alpha-Al2O3 in R-3c, Mg on Al's site next to interstitial H, charge 0, atom: O with 1 H at 1.00 Å, 3 Al at 1.90 to 2.16 Å and 1 Mg at 2.22 Å, 1.0 Å from the defect / r2SCAN ΔSCF (remark: such values missed their lab check) / O 1s core-electron binding energy shift (ΔCEBE) relative to the pristine lattice: 2.01 eV / initial-state component of the oxygen 1s XPS chemical shift, referenced to the defect-free host: 1.80 eV / final-state contribution to the O 1s core-level shift relative to the perfect crystal: 0.21 eV
4H-SiC, B atom occupying a Si lattice site neighboring O at an interstitial site, 4H polytype, charge -1, on the Si site with 4 C at 1.89 to 1.90 Å, atom: O with 1 C at 1.42 Å and 1 B at 1.43 Å, part of the defect / r2SCAN ΔSCF (remark: such values missed their lab check) / O 1s core-level binding energy shift relative to substitutional O on the C site in charge state +2: -3.05 eV / initial-state O 1s binding-energy shift with respect to the O_C defect with charge +2: -3.68 eV / final-state contribution to the O 1s core-level shift relative to O on the C site in charge state +2: 0.63 eV
In-Ga-Zn oxide (amorphous, 5:1:6 metal atomic ratio), O atom (neighbours Ga at 1.85 Å (which has 4 O), Zn at 2.03 Å (4 O), In at 2.12 Å (5 O); 3.22 Å from the defect) at an O vacancy (charge 0; the missing O was bonded to 3 In; nearest metals In at 1.3 Å, In at 2.2 Å, In at 3.0 Å, Zn at 3.3 Å and In at 3.3 Å) / r2SCAN ΔSCF (remark: not checked against measurements; a learned potential made the glass; includes a lasting rearrangement of the glass) / core-electron binding energy shift ΔCEBE of O 1s from the O mean in the defect-free film: -0.08 eV
HfO2/SiO2 on Si(001) (model 2), O atom (bonded to 1 Si at 1.63 Å and 2 Hf at 2.19 to 2.21 Å; 0.1 Å into the amorphous HfO2 from the SiO2/HfO2 interface nearest the channel's upper face) in a stack / PBEsol ΔSCF on HSE06 geometries (remark: atoms' shifts narrowly missed their lab check; one small model of the interface; a final state kept from drawing electrons into an empty level; includes this model's interface dipole) / shift in oxygen 1s binding energy from the average for atoms inside the amorphous SiO2 layer atop the channel: -0.48 eV / initial-state contribution to the O 1s core-level shift relative to the mean line position inside the amorphous SiO2 on the upper face of the channel: 0.13 eV / final-state shift ΔE_final(O 1s) from the mean line inside the a-SiO2 on the upper channel surface: -0.61 eV
a-SiO2 with OH coverage of 4.1 nm⁻², O atom (in C6H15O3Si; bonded to C and Si; one of 2 alike) of the adsorbed product of the step O-H* + Si(OEt)4 → O-Si(OEt)3* + EtOH, coverage = 0.69/nm2 / PBEsol ΔSCF on r2SCAN+rVV10 geometries (remark: not checked against measurements; one small patch, and a learned potential made the glass; the surface is metastable, as it has a lower form; the product may have lower forms) / O 1s core-level shift relative to O bonded to C and Si in gas-phase TEOS: 0.14 eV
melt-quenched amorphous InGaZnO4 (quench rate 3 K/ps), O atom (neighbours Zn at 1.98 Å (which has 4 O), In at 2.03 Å (4 O), In at 2.13 Å (6 O); 2.42 Å from the defect) at an O vacancy (charge +2; the missing O was bonded to 1 In, 1 Ga and 2 Zn; nearest metals Zn at 2.1 Å, Zn at 2.3 Å, In at 2.5 Å, Zn at 3.0 Å and Ga at 3.1 Å) / HSE06 ΔSCF on r2SCAN geometries (remark: not checked against measurements; a learned potential made the glass; includes a lasting rearrangement of the glass; without the cell's charged background, about 0.2 eV higher per unit of positive charge) / core-electron binding energy shift ΔCEBE of O 1s from the O mean in the defect-free film: 0.44 eV
SiO2 over Si3N4, O atom (bonded to 2 Si at 1.67 Å and 1 Na at 2.37 Å; bonded to the added Na; 4.3 Å into the amorphous SiO2 from the interface) at interstitial Na (charge +1; 2.9 Å into the amorphous SiO2 from the interface) in a stack / r2SCAN ΔSCF on HSE06 geometries (remark: atoms' shifts narrowly missed their lab check; one small model of the interface) / ΔBE (O 1s, same atom, with defect minus without): 1.09 eV
Ga2O3 in the amorphous phase, O atom (neighbours Ga at 1.81 Å (which has 5 O), Ga at 1.90 Å (6 O), Ga at 2.23 Å (5 O)), defect-free, melt-quenched sample 3 / r2SCAN ΔSCF (remark: not checked against measurements; a learned potential made the glass) / core-electron binding energy shift ΔCEBE of O 1s from the O mean in the defect-free film: -1.10 eV
In2O3 in the amorphous phase, O atom (neighbours In at 2.18 Å (which has 5 O), In at 2.19 Å (5 O), In at 2.21 Å (5 O), In at 2.24 Å (6 O); 2.32 Å from the defect) at interstitial H (charge -1; as H on metal; nearest metals In at 1.7 Å, In at 2.0 Å, In at 3.0 Å, In at 3.1 Å and In at 3.1 Å) / LAK ΔSCF on r2SCAN geometries (remark: not checked against measurements; a learned potential made the glass; usually not the lowest form at this charge; includes a lasting rearrangement of the glass; without the cell's charged background, about 0.2 eV higher per unit of positive charge) / core-electron binding energy shift ΔCEBE of O 1s from the O mean in the defect-free film: -0.22 eV
amorphous In-Ga-Zn oxide (In:Ga:Zn = 1:3:6), O atom (neighbours Ga at 1.87 Å (which has 4 O), Ga at 1.88 Å (4 O), Zn at 2.07 Å (4 O); 3.44 Å from the defect) at interstitial H (charge -1; as H on metal; nearest metals Zn at 1.6 Å, Ga at 2.4 Å, Zn at 2.8 Å, Zn at 2.9 Å and Zn at 3.0 Å) / LAK ΔSCF on r2SCAN geometries (remark: not checked against measurements; a learned potential made the glass; usually not the lowest form at this charge; without the cell's charged background, about 0.2 eV higher per unit of positive charge) / core-electron binding energy shift ΔCEBE of O 1s from the O mean in the defect-free film: 0.41 eV
HfO2 on SiO2 (both amorphous, model 2), O atom (bonded to 3 Hf at 1.99 to 2.12 Å; 1.2 Å into the amorphous HfO2 from the interface) in a stack / HSE06 ΔSCF (remark: atoms' shifts narrowly missed their lab check; one small model of the interface) / ΔBE(O 1s) vs. the amorphous HfO2 interior mean: 0.07 eV
wurtzite ZnO in P63mc, Cu on Zn's site next to In on Zn's site, charge 0, atom: O with 3 Zn at 1.99 to 2.03 Å and 1 In at 2.07 Å, 2.1 Å from the defect / r2SCAN ΔSCF (remark: such values missed their lab check) / O 1s core-electron binding energy shift (ΔCEBE) relative to the pristine lattice: 0.29 eV / initial-state component of the oxygen 1s XPS chemical shift, referenced to the defect-free host: 0.40 eV / final-state contribution to the O 1s core-level shift relative to the perfect crystal: -0.11 eV
amorphous Al2O3 sandwiched between TiN(001) electrodes with 5.2 additional O atoms/nm², O atom (bonded to 3 Al at 1.75 to 1.88 Å; 3.6 Å into the amorphous Al2O3 from the electrode's outer plane) in a stack / r2SCAN ΔSCF (remark: atoms' shifts narrowly missed their lab check; one small model of the interface; the stack has a lower, rebuilt form; the shift's zero is unsure by a few tenths of an eV) / O 1s binding energy shift relative to the average in amorphous Al2O3 at 3 to 5.5 Å from the metal: -0.75 eV
Al0.25Ga0.75N(0001)–Al2O3 interface structure, O atom (bonded to 3 Al at 1.75 to 1.83 Å; 2.4 Å from the defect's centre; 1.3 Å into the amorphous Al2O3 from the interface at the N face (000-1) of Al0.25Ga0.75N) at an O vacancy (charge 0; 2.9 Å into the amorphous Al2O3 from the interface at the N face (000-1) of Al0.25Ga0.75N) in a stack / PBEsol ΔSCF on HSE06 geometries (remark: atoms' shifts narrowly missed their lab check; one small model of the interface; the glass has partly ordered) / ΔBE (O 1s, same atom, with defect minus without): -0.11 eV / initial-state part of the defect-induced O 1s BE shift (same atom, with vs. without the defect): 0.11 eV / final-state contribution to the O 1s core-level shift relative to the same atom without the defect: -0.22 eV
GaN(0001)–Al2O3 interface structure, O atom (bonded to 3 Al at 1.76 to 1.87 Å; 1.9 Å from the defect's centre; 3.9 Å into the amorphous Al2O3 from the interface at the Ga face (0001) of GaN) at an O vacancy (charge 0; 2.7 Å into the amorphous Al2O3 from the interface at the Ga face (0001) of GaN) in a stack / PBEsol ΔSCF on HSE06 geometries (remark: atoms' shifts narrowly missed their lab check; one small model of the interface; the glass has partly ordered) / ΔBE (O 1s, same atom, with defect minus without): 0.88 eV / initial-state part of the defect-induced O 1s BE shift (same atom, with vs. without the defect): 0.96 eV / final-state contribution to the O 1s core-level shift relative to the same atom without the defect: -0.08 eV
TiN(111), with a full layer of O in the places of the next N, and H on one O in three, O atom (bonded to H and C; accepting an H bond from O, donating an H bond to O) of intact adsorbed hexafluoroacetylacetone (enol), coverage 1.08 per nm² / RPBE ΔSCF on r2SCAN+rVV10 geometries (remark: not checked against measurements; an idealized termination; a bond of the surface opens) / core-level O 1s binding-energy shift (relative to O bonded to H and C in gaseous Hhfac, after adding the adsorbate-free surface's work function): -3.38 eV
In-Ga-Zn oxide (amorphous, 1:3:2 metal atomic ratio), O atom (neighbours Ga at 1.85 Å (which has 4 O), Ga at 1.87 Å (4 O), Zn at 2.14 Å (3 O), Zn at 2.31 Å (4 O); 2.53 Å from the defect) at an O vacancy (charge 0; the missing O was bonded to 1 Ga and 3 Zn; nearest metals Zn at 1.4 Å, Ga at 1.6 Å, Zn at 2.0 Å, Zn at 2.0 Å and Ga at 3.1 Å) / LAK ΔSCF on r2SCAN geometries (remark: not checked against measurements; a learned potential made the glass) / core-electron binding energy shift ΔCEBE of O 1s from the O mean in the defect-free film: 0.48 eV
In-Ga-Zn oxide (amorphous, 3:1:1 metal atomic ratio), O atom (neighbours Ga at 1.83 Å (which has 4 O), Zn at 2.02 Å (4 O), In at 2.22 Å (5 O), In at 2.41 Å (6 O); 3.08 Å from the defect) at an O vacancy (charge +2; the missing O was bonded to 2 In, 1 Ga and 1 Zn; nearest metals Zn at 2.1 Å, In at 2.5 Å, In at 2.5 Å, Ga at 2.7 Å and In at 3.5 Å) / LAK ΔSCF on r2SCAN geometries (remark: not checked against measurements; a learned potential made the glass; includes a lasting rearrangement of the glass; without the cell's charged background, about 0.2 eV higher per unit of positive charge) / core-electron binding energy shift ΔCEBE of O 1s from the O mean in the defect-free film: 0.40 eV
In-Ga-Zn oxide (amorphous, 4:1:1 metal atomic ratio), O atom (neighbours Ga at 1.82 Å (which has 4 O), Ga at 1.87 Å (4 O), Zn at 2.05 Å (4 O); 3.23 Å from the defect) at an O vacancy holding one H (charge +1; as H on metal; the missing O was bonded to 1 In and 2 Ga; nearest metals Ga at 1.8 Å, In at 2.3 Å, Ga at 2.7 Å, In at 3.6 Å and In at 3.6 Å) / LAK ΔSCF on r2SCAN geometries (remark: not checked against measurements; a learned potential made the glass; without the cell's charged background, about 0.2 eV higher per unit of positive charge) / core-electron binding energy shift ΔCEBE of O 1s from the O mean in the defect-free film: 0.82 eV
In-Ga-Zn oxide (amorphous, 1:1:2 metal atomic ratio), O atom (neighbours Zn at 1.83 Å (which has 4 O), Zn at 1.91 Å (4 O), Zn at 1.92 Å (4 O)), defect-free, melt-quenched sample 1 / HSE06 ΔSCF on r2SCAN geometries (remark: not checked against measurements; a learned potential made the glass) / core-electron binding energy shift ΔCEBE of O 1s from the O mean in the defect-free film: -0.76 eV
amorphous Ta2O5 sandwiched between TiN(001) electrodes with 5.2 additional O atoms/nm², O atom (bonded to 2 Ta at 1.81 to 2.03 Å with an angle of 132°; 3.7 Å into the amorphous Ta2O5 from the electrode's outer plane) in a stack / r2SCAN ΔSCF (remark: atoms' shifts narrowly missed their lab check; one small model of the interface; the shift's zero is unsure by a few tenths of an eV) / O 1s binding energy shift relative to the average in amorphous Ta2O5 at 3 to 5.5 Å from the metal: -0.49 eV
anatase TiO2, Al atom occupying a Ti lattice site, charge -1, atom: O with 2 Ti at 1.90 Å and 1 Al at 1.92 Å, 1.9 Å from the defect / r2SCAN ΔSCF (remark: such values missed their lab check) / O 1s core-electron binding energy shift (ΔCEBE) relative to the pristine lattice: -0.12 eV / initial-state component of the oxygen 1s XPS chemical shift, referenced to the defect-free host: -0.37 eV / final-state contribution to the O 1s core-level shift relative to the perfect crystal: 0.25 eV
In-Ga-Zn oxide (amorphous, 10:1:1 metal atomic ratio), random atom, defects: none / HSE06 ΔSCF on r2SCAN geometries (remark: not checked against measurements; a learned potential made the glass) / site-averaged O 1s CLS (32 sites, site BE minus mean O BE in the defect-free film): -0.02 eV / XPS binding-energy shift of O 1s from the oxygen average in the defect-free film (lowest value among 32 sites): -0.68 eV / maximum ΔE_B(O 1s) over 32 sites, referenced to the mean for O in the defect-free film: 0.65 eV / site-to-site variation (1σ) in the O 1s core-level shift across 32 sites: 0.33 eV / O 1s core-level binding energy shift relative to the O average in the defect-free film, averaged over the 3 sites bonded to 2 In and 1 Ga: 0.25 eV / mean O 1s core-level binding-energy shift over the 9 sites bonded to 3 In (relative to the O mean in the defect-free film): -0.28 eV
In-Ga-Zn oxide (amorphous, 3:1:2 metal atomic ratio), O atom (neighbours Ga at 1.85 Å (which has 4 O), Zn at 1.94 Å (4 O), In at 2.06 Å (5 O)), defect-free, melt-quenched sample 3 / r2SCAN ΔSCF (remark: not checked against measurements; a learned potential made the glass) / core-electron binding energy shift ΔCEBE of O 1s from the O mean in the defect-free film: 0.43 eV
cubic Y2O3 in #206, Si atom occupying an Y lattice site, charge -1, on the Y site with 6 O at 2.25 to 2.33 Å, atom: O with 1 Si at 1.70 Å and 3 Y at 2.40 to 2.47 Å, 1.7 Å from the defect / r2SCAN ΔSCF (remark: such values missed their lab check) / O 1s core-electron binding energy shift (ΔCEBE) relative to the pristine lattice: 0.72 eV / initial-state component of the oxygen 1s XPS chemical shift, referenced to the defect-free host: 0.56 eV / final-state contribution to the O 1s core-level shift relative to the perfect crystal: 0.16 eV
amorphous HfO2 on an amorphous Al2O3 substrate, O atom (bonded to 1 Al at 1.76 Å and 3 Hf at 1.98 to 2.77 Å; 2.2 Å from the defect's centre; 0.3 Å into the amorphous HfO2 from the interface) at an O vacancy (charge 0; 0.5 Å into the amorphous Al2O3 from the interface) in a stack / PBEsol ΔSCF on HSE06 geometries (remark: atoms' shifts narrowly missed their lab check; one small model of the interface) / ΔBE (O 1s, same atom, with defect minus without): -0.02 eV / initial-state part of the defect-induced O 1s BE shift (same atom, with vs. without the defect): 0.01 eV / final-state contribution to the O 1s core-level shift relative to the same atom without the defect: -0.03 eV
o-phase Hf0.5Zr0.5O2 MIM stack with TiN(111) as both electrodes, O atom (bonded to 3 Ti at 2.18 to 2.25 Å and 2 Zr at 2.26 to 2.27 Å; 1.3 Å outside the electrode's outer plane that the polarization points towards) in a stack / LAK ΔSCF on r2SCAN geometries (remark: atoms' shifts narrowly missed their lab check; one small model of the interface; the stack's own moments are left out; the shift's zero is unsure by a few tenths of an eV) / O 1s binding energy shift with respect to the average peak position in orthorhombic Hf0.5Zr0.5O2 at 3–5.5 Å from the metal: -0.12 eV
clean NiSi(010) (Pnma setting, b the shortest axis), O atom (in C5MoO5; bonded to C; one of 5 alike) of reacted Mo(CO)6 (split into C5MoO5 (on Ni and Si) and CO (on Ni)), coverage = 0.89/nm2 / RPBE ΔSCF on r2SCAN+rVV10 geometries (remark: not checked against measurements; the thin slab distorts; the surface is metastable, as it has a lower form; other products may be lower; a charge-transfer final state, so the main line may lie higher) / O 1s XPS chemical shift (work function of the adsorbate-free surface added) from O bound to C in gas-phase molybdenum hexacarbonyl: -2.32 eV
amorphous ZrO2 on an amorphous Al2O3 substrate, O atom (bonded to 3 Al at 1.78 to 1.84 Å; 3.4 Å from the defect's centre; 4.6 Å into the amorphous Al2O3 from the interface) at an O vacancy (charge +2; 5.2 Å into the amorphous Al2O3 from the interface) in a stack / HSE06 ΔSCF (remark: atoms' shifts narrowly missed their lab check; one small model of the interface; includes a wider rearrangement of the stack) / ΔBE (O 1s, same atom, with defect minus without): 1.76 eV
amorphous Al2O3 on an amorphous Si3N4 substrate, O atom (bonded to 3 Al at 1.74 to 1.81 Å; 4.7 Å into the amorphous Al2O3 from the interface) in a stack / HSE06 ΔSCF (remark: atoms' shifts narrowly missed their lab check; one small model of the interface) / ΔBE(O 1s) vs. the amorphous Al2O3 interior mean: 0.29 eV
SiO2 on (110) silicon, O atom (bonded to 1 H at 0.99 Å and 2 Si at 1.74 to 1.75 Å; bonded to the added H; 3.5 Å into the amorphous SiO2 from the interface) at interstitial H (charge +1; 4.3 Å into the amorphous SiO2 from the interface) in a stack / HSE06 ΔSCF (remark: atoms' shifts narrowly missed their lab check; one small model of the interface) / ΔBE (O 1s, same atom, with defect minus without): 3.91 eV
Ru(0001), with a quarter layer of O in hcp hollows (2×2), O atom (bonded to C and Al, and to Ru of the surface) of intact adsorbed AlMe2(OiPr), coverage 0.99 per nm² / r2SCAN ΔSCF on r2SCAN+rVV10 geometries (remark: not checked against measurements) / core-level O 1s binding-energy shift (relative to O bonded to C and Al in gaseous AlMe2(OiPr), after adding the adsorbate-free surface's work function): -0.87 eV / initial-state part of the O 1s shift (relative to O bonded to C and Al in gaseous AlMe2(OiPr), after adding the adsorbate-free surface's work function): 1.80 eV / final-state (screening) part of the O 1s shift (relative to O bonded to C and Al in gaseous AlMe2(OiPr), after adding the adsorbate-free surface's work function): -2.67 eV